Calculated properties

| compound | symmetry | case | method | remark | result |
|---|---|---|---|---|---|
| interstitial H near the interface of pseudomorphic In0.5Ga0.5As on InP(001) | - | 1.1 Å into the InP from interface 1, bonded to 1 P at charge +1, bonded to 2 In at charge -1 | TASK | one site in one model; one charge is only metastable; its depth differs with its charge; the same calculation in HSE06 missed its lab check | energy of the +1/0 transition level relative to the valence-band edge of In₀.₅Ga₀.₅As 1.05 eV |
| 2H-molybdenum(IV) selenide | - | Fe substituting for Mo (Fe_Mo) | DD-RSH-CAM | - | shortest Fe–Se bond length, q = -4 2.51 Å; magnitude of the Fe displacement from its lattice site for defect charge -4 0.03 Å |
| gas-phase ligand exchange Ir(acac)3 + AlH3 → IrH(acac)2 + AlH2(acac) | - | acac: acetylacetonate | transition-state theory with Eckart tunneling on r²SCAN-D4//ωB97X-D3(BJ) | not checked against measurements; in ωB97M-V at 300 °C it's limited by collisions, so only an upper bound; part of the path wasn't followed, so the barrier may be higher; a far lower saddle may exist; overstated, as the saddle lies below the reactants | log₁₀ of the second-order rate constant (cm³ molecule⁻¹ s⁻¹) in the infinite-pressure limit at 100 °C -9.4; log₁₀ of the second-order rate constant (cm³ molecule⁻¹ s⁻¹) in the infinite-pressure limit at 200 °C -9.4; log₁₀ of the second-order rate constant (cm³ molecule⁻¹ s⁻¹) in the infinite-pressure limit at 300 °C -9.5; log₁₀ of the second-order rate constant (cm³ molecule⁻¹ s⁻¹) in the infinite-pressure limit at 400 °C -9.9 |
| Nb₄N₃ | I4/mmm | Tiᵢ diffusion | r2SCAN | not checked against measurements | activation energy for migration within the (001) plane 1.92 eV; barrier to long-range 3D migration 3.07 eV; highest saddle-point energy along the Ti diffusion path relative to bulk Ti 7.54 eV |
| zinc-blende GaAs | F-43m | N on As's site next to Si on As's site, charge -1, Cs symmetry, local vibrational mode: the 4th highest of 6 | r2SCAN | - | harmonic vibrational frequency shift on substituting ³⁰Si for the defect's ²⁸Si -10.5 cm^-1 |
| C–O bond scission in cyclo[C(CH₃)CH(O)CHCHCH]* giving (MeCp)* + O* on Ir(100) | - | - | RPBE//rev-vdW-DF2 | - | forward activation barrier from the adsorbed reactant 0.67 eV |
| aluminium nitride | - | Li substituting for Al adjacent to Be substituting for Al (Li_Al–Be_Al), charge-state-specific ground-state geometry | r2SCAN | not checked against measurements | min eig(Pij), elastic dipole tensor, q = -1, EF − E_VBM = 0 (positive for expansion) -9.2 eV; intermediate principal component of the defect elastic dipole in charge state -1, Fermi energy at the valence-band maximum, positive for a defect that expands the host 3.0 eV; P1 in the -1 charge state for EF = Ev (elastic dipole principal values ordered P1 ≥ P2 ≥ P3, positive for dilatation of the crystal) 5.6 eV |
| hydroxylated wurtzite ZnO(0001), with 5.6 bridging OH per nm² | - | Cl atom (in Cl2Ga; bonded to Ga, and to Zn of the surface) of the adsorbed product of the step O-H* + GaCl3 → O-GaCl2* + HCl, coverage 0.92 per nm² | HSE06 ΔSCF on r²SCAN+rVV10 geometries | its lab check passed, but had no case like this; the slab has an unscreened polarization field; the slab's own field lowers the top's lines by roughly 0.2 eV against the substrate's; the product may have lower forms | Cl 2p3/2 core-level binding energy (CLBE, from the surface's pre-adsorption vacuum level, aligned to one measured peak) 202.55 eV |
| interstitial H in amorphous In-Ga-Sn-Zn oxide (In:Ga:Sn:Zn = 2:1:1:2) | - | 145-atom sample no. 2, Fermi level at the conduction band minimum, against ½H2 | r2SCAN | a learned potential made the glass; not checked against measurements | lowest defect formation energy over all sites, charge state +1 -1.29 eV; minimum E_form over sites (q = -1, non-hydride structures omitted at q = -1) 1.45 eV |
| amorphous Ga-Zn-O with Ga:Zn = 1:5 | - | O atom (of a hydroxyl; neighbours Zn at 1.94 Å (which has 4 O), Zn at 2.01 Å (4 O), Zn at 2.10 Å (4 O); H at 0.994 Å; 0.99 Å from the defect) at interstitial H (charge +1; as a hydroxyl; nearest metals Zn at 2.5 Å, Ga at 2.5 Å, Zn at 2.5 Å, Zn at 2.6 Å and Zn at 2.7 Å), broadening = 1 eV, energy calibrated to expt. ZnO peak | LAK with a full core hole on r²SCAN geometries | such values missed their lab check; a learned potential made the glass | O K-edge absorption threshold (taken at a cross-section of 0.25 Mb) 533.59 eV; absorption-weighted mean photon energy ⟨E⟩ at the O K edge from 528 to 548 eV 539.83 eV; O K-edge XANES peak energy (peak 1 of 3) 535.5 eV; O K-edge absorption peak energy (2nd of 3 peaks) 540.0 eV; hν at O K-edge XAS peak 3 of 3 546.4 eV |
| α-cristobalite SiO₂(101) slab with single (Q3) silanols at a coverage of 4.9 nm⁻² | - | C atom (in a molecule with no bond to the surface; bonded to 2 H, O and C; one of 3 alike) of intact adsorbed Sb(OEt)3, at a coverage of 0.61/nm² | HSE06 ΔSCF on r²SCAN+rVV10 geometries | not checked against measurements; less sure, as electrons probably drifted into a level that the hole pulls down | core-level C 1s binding-energy shift (relative to C bonded to 2 H, O and C in gaseous Sb(OEt)3) 0.08 eV |
| gas-phase oxygen transfer Rh(hfac)(CO)2 + N2O → RhO(hfac)(CO)2 + N2 | - | hfac: hexafluoroacetylacetonate | transition-state theory with Eckart tunneling on r²SCAN-D4//ωB97X-D3(BJ) | the same calculation in ωB97M-V missed its lab check on rates; needs a change of spin, so may be far slower; a path in another spin may be far faster; a far lower saddle may exist | log10 of the HPL rate coefficient (cm³ molecule⁻¹ s⁻¹) on the triplet PES at 100 °C -41.5; log10 of the HPL rate coefficient (cm³ molecule⁻¹ s⁻¹) on the triplet PES at 200 °C -35.4; log10 of the HPL rate coefficient (cm³ molecule⁻¹ s⁻¹) on the triplet PES at 300 °C -31.4; log10 of the HPL rate coefficient (cm³ molecule⁻¹ s⁻¹) on the triplet PES at 400 °C -28.6 |
| an O vacancy near the interface of GeO2 on Ge(001) | - | 1.9 Å into the amorphous GeO2 from interface 1, at a site bonded to 2 Ge | HISS | one site in one model; shallow levels aren't counted | stable charge state throughout the Ge band gap 0.00 e |
| uncoated NiAl(110) substrate | - | ordered monolayer of the sulfonic acid C8H18O3S (R-SO3H → RSO3* + ½ H2, R = octyl), Γ = 4.33 molecules nm⁻², 1/cell | rev-vdW-DF2 | this kind of calculation missed its lab check | height of the monolayer's topmost atom above that of the uncoated surface, excluding hydrogen atoms 11.4 Å |
| non-crystalline In–Ga–Zn oxide with [In]:[Ga]:[Zn] = 10:1:1 | - | O atom (bonded to 4 In; 3.38 Å from the defect) at interstitial H (charge +1; as a hydroxyl; nearest metals In at 2.4 Å, In at 2.6 Å, In at 2.7 Å, In at 2.8 Å and In at 3.1 Å) | LAK on r²SCAN geometries | such values missed their lab check; a learned potential made the glass | ¹⁷O quadrupole coupling constant (C_Q) -1.56 MHz |
| gas-phase protolysis Ta((CH3)3CN)(N(CH3)2)3 + (CH3)3CNH2 → Ta((CH3)3CNH)((CH3)3CN)(N(CH3)2)2 + HN(CH3)2 | - | - | PBE0-D3(BJ)//ωB97X-D3(BJ) | the same calculation in ωB97M-V missed its lab check on activation energies | Δ‡H at 298 K (singlet PES, referenced to separated reactants) 7.3 kJ/mol |
| Ca/Ta co-substituted Pca2₁ Hf₀.₅Zr₀.₅O₂ (Ca on 6.25% of cation sites, Ta on 12.5% of cation sites) | - | cell and ions relaxed to zero stress, single Hf₁₃Zr₁₃Ta₄Ca₂O₆₄ SQS cell, single-domain state, 1 along the long axis, 3 along P measured from the fluorite phase | HSE06 | not checked against measurements | piezoelectric modulus d33 -2.3 pm/V; piezoelectric modulus d31 -6.1 pm/V; piezoelectric modulus d32 -1.7 pm/V; piezoelectric modulus d15 -3.8 pm/V; piezoelectric modulus d24 8.2 pm/V; piezoelectric strain coefficient d33,f of a laterally clamped film, along c -4.32 pm/V |
| Hf on In's site near the interface of amorphous HfO2 on amorphous In2O3 | - | 3.0 Å into the amorphous In2O3 from interface 1, at a site bonded to 6 O, Fermi level at the VBM of amorphous In2O3, against hcp Hf and tetragonal In | HISS | one site in one model; includes a wider rearrangement of the stack; not converged with the cell's size; a hybrid's energy for a metal is a doubtful reference; not checked against measurements | formation energy of the defect with charge q = +3 -12.43 eV |
| baddeleyite-type hafnium dioxide | - | H interstitial adjacent to Y substituting for Hf (Hᵢ–Y_Hf), charge -1, spin 1/2, about C1 symmetry, nucleus: Y with 7 O at 2.15 to 2.35 Å and 1 H at 2.73 Å, part of the defect, 4.23 Å from the atom with the most spin | PBEsol on HSE06 geometries | hardly checked against measurements for such a metal; this charge is never the stable one; the isotropic part lacks core polarization | isotropic part of the ⁸⁹Y hyperfine tensor 0.06 MHz; ⁸⁹Y uniaxial hyperfine constant (A∥ − a_iso)/2 -0.04 MHz |
| BN | F-43m | Mg on B's site, charge 0, spin 1/2, about C3v symmetry, nucleus: N with 3 B at 1.50 to 1.51 Å and 1 Mg at 1.82 Å, 3.02 Å from the atom with the most spin, mean of 3 alike | HSE06 | - | l = 1 component of the spin population in the atom's PAW sphere 0.025 electrons |
| amorphous Ga-Zn oxide (Ga:Zn = 2:1) | - | Zn atom (bonded to 4 O; 3.40 Å from the defect) at an O vacancy holding two H (charge +2; as one H on metal and a hydroxyl; the missing O was bonded to 2 Ga and 1 Zn; nearest metals Ga at 1.7 Å, Zn at 2.0 Å, Ga at 2.5 Å, Zn at 2.9 Å and Ga at 3.1 Å) | r2SCAN | such values missed their lab check; a learned potential made the glass; includes a lasting rearrangement of the glass | ⁶⁷Zn quadrupolar coupling constant C_Q -21.3 MHz; electric-field-gradient (EFG) asymmetry η 0.46 |
| 4H-SiC (P63mc) with Mg on 1.56% of the C sites (7.6×10²⁰ cm⁻³) | - | periodic array of neutral dopants, site beside 4 Si (hexagonal), at the undoped r2SCAN lattice, site symmetry m, no spin-orbit coupling | HSE06 on r²SCAN geometries | not checked against measurements; another form is close in energy, and other methods may prefer it | shift on doping of the fourth-lowest level into which the conduction band edge splits (minority spin) 0.659 eV; spectral weight of the fourth-lowest level into which the conduction band edge splits (minority spin) 7 % |
| bare TiN(100) slab | - | one impact of a neutral 50 eV Ar atom, incident at 55° from the normal, on a line that passes 1.89 Å from N at the top and 1.72 Å from Ti 0.2 Å below the top, slab at 0 K, depths below the host's highest atom, negative above it | r²SCAN molecular dynamics | one trajectory, not a mean | slab KE at t = 0.8 fs 0.00 eV; slab KE at t = 5 fs 0.00 eV; slab KE at t = 9.2 fs 0.00 eV; slab KE at t = 13.4 fs 0.00 eV; slab KE at t = 17.6 fs 0.01 eV; slab KE at t = 21.8 fs 0.07 eV |
| copper | Fm3̄m | cleavage along a (100) plane doped with Pd at Cu sites, Pd coverage 3.92 atoms nm⁻² or 1 per 4 primitive 1×1 cells, no net cell charge, cleavage through a 1.79 Å interlayer gap | r²SCAN+rVV10 on r²SCAN geometries | not checked against measurements | change in the work of rigid separation from the pure host value, per palladium atom -0.04 eV; rigid-block cohesive strength estimated at the separation of maximum traction in r2SCAN 25.5 GPa; relative shift of the maximum traction from the pure-crystal value, estimated at the opening of maximum traction in r2SCAN 1.1 % |
| disilicon dinitride oxide | Cmc2₁ | N antisite on the O site adjacent to a N antisite on the O site (N_O–N_O), charge -1, spin 1/2, about Cs symmetry, nucleus: Si with 4 N at 1.70 to 1.73 Å, 1.7 Å from the atom with the most spin, mean of 2 alike | DD-PBE0 on HSE06 geometries | this charge is never the stable one; the isotropic part lacks core polarization | ²⁹Si a_iso 34.8 MHz; axial component b of the ²⁹Si hyperfine tensor (A∥ = a + 2b) -0.82 MHz |
| Ge(OH)F₂-GeH₃(aq) | - | prior to attack on the bond marked by the dash | ωB97M-V/SMD//B3LYP-D4 | - | Wiberg bond order (WBO) of the germanium–germanium bond to the leaving group 0.90; intrinsic atomic orbital partial charge on the central germanium atom 1.45 e; partial charge on the leaving germanium from intrinsic atomic orbital analysis 0.33 e; highest occupied molecular orbital (HOMO) energy -10.758 eV; orbital energy of the possibly diffuse LUMO 0.664 eV |
| bcc Mo Σ11 (113)[11̄0] symmetric tilt grain boundary containing Sn | - | 1 solute atom per 0.99 nm² | PBEsol | only its sign in r2SCAN was checked against measurements | Rice-Wang change in work of separation per solute atom, solute at its most stable site on either fracture surface (negative if embrittling) -1.49 eV |
| β-gallia | - | Mg substituting for Ga adjacent to Fe substituting for Ga (Mg_Ga–Fe_Ga), charge 0, spin 2, on the Ga site with 6 O at a mean 2.00 Å and the Ga site with 6 O at a mean 2.00 Å, about C1 symmetry, nucleus: Ga with 4 O at 1.82 to 1.88 Å, 3.33 Å from the atom with the most spin | HSE06 | the isotropic part lacks core polarization | smallest-magnitude principal value of the ⁶⁹Ga hyperfine tensor 9.10 MHz; middle principal value of A(⁶⁹Ga) by magnitude 9.21 MHz; gallium-69 hyperfine parameter along the principal axis of strongest coupling 12.2 MHz |
| gaseous B(iPr)Cl2 | - | name: dichloro(isopropyl)borane | binary-encounter-Bethe (BEB) theory on Hartree-Fock orbitals with an ωB97M-V threshold | this method missed its lab check | total electron-impact ionization cross section at the peak 15.5 Å² |
| tungsten monocarbide | P6̄m2 | gold impurity atoms dissolved, chemical potentials bounded by the elemental phases or spontaneous vacancy formation, competing compounds not considered | PBEsol on r²SCAN geometries | the same calculation in r2SCAN missed its lab check; this route is in doubt | equilibrium activation energy for diffusion by the C vacancy mechanism, relative to its most stable site (W-rich limit) 9.03 eV; equilibrium activation energy Q for diffusion via C vacancies in the C-rich limit, measured from its lowest-energy site 10.50 eV |
| the gas-phase ion-pair formation e⁻ + S(NEtMe)2 → S(NEtMe)⁻ + NEtMe⁺ (rearranged) + e⁻ | - | - | ωB97M-V//ωB97X-D3(BJ) | not checked against measurements | thermochemical onset at 0 K 6.01 eV |
| gallium(III) phosphide | - | Si substituting for P (Si_P), charge 0, spin 1/2, about Cs symmetry, nucleus: Ga with 1 Si at 2.36 Å and 3 P at 2.36 to 2.38 Å, 2.36 Å from the atom with the most spin | HSE06 | probably depends on the cell's size; sensitive to the k-mesh | N↑ − N↓ in the atom's Voronoi cell 0.000 electrons; integrated s spin density inside the atomic PAW sphere -0.003 electrons; l = 1 component of the spin population in the atom's PAW sphere -0.004 electrons; integrated d spin density inside the atomic PAW sphere 0.006 electrons |